PBEsol on rescaled r²SCAN geometries run on RuSi [Pm-3m, cubic], Br interstitial, in 1 bar HBr + 1 bar H2, provided no compound precipitates (remark: not checked against measurements; the small cell strains the interstitial, raising its energy) finished: log₁₀ c_eq (dissolved Br atoms per host atom, T = 100 °C) = -151.3, log₁₀ c_eq (dissolved Br atoms per host atom, T = 400 °C) = -85.7, log₁₀ c_eq (dissolved Br atoms per host atom, T = 800 °C) = -55.2